First-principles data

WMoS4 (space group C2/m), sheet, 2 layers; vdW-DF-cx; valence band maximum below the vacuum level 5.34 eV
low cristobalite (silicon dioxide), (100) face, 10.2 Å thick film; HSE06 hybrid DFT; valence band maximum below the vacuum level 8.29 eV [experimental value: SiO2 (amorphous): ionisation energy 9.4 eV]
InScN2 (indium scandium nitride) (space group P3m1), (11-20) face, 7.1 Å thick film; HSE06 hybrid DFT; valence band maximum below the vacuum level 5.23 eV
Cd2SnO4 (cadmium orthostannate) (space group Pbam), (010) face, 14.9 Å thick film; DFT (PBE); valence band maximum below the vacuum level 5.84 eV
CdZnO2 (cadmium zinc oxide) (space group P3m1), (11-20) face, 8.4 Å thick film; HSE03; valence band maximum below the vacuum level 6.44 eV
Al2O3, (0001) film, about 9 Å thick, with Sc for the outermost Al; HSE06 hybrid DFT; valence band maximum below the vacuum level 3.88 eV
GaAlP2 (gallium aluminum phosphide) (space group R3m), (11-20) face, 9.7 Å thick film; LAK; valence band maximum below the vacuum level 5.96 eV
GaAlTe2 (gallium aluminum telluride), sheet; HSE06@PBE (remark: doubtful); valence band maximum below the vacuum level 5.50 eV